{"formula": "Ba₈Y₄Cu₁₂O₂₇", "sg": "C2/m", "xc": "DFT (r2SCAN)", "volume [Å³ per atom]": 13.6}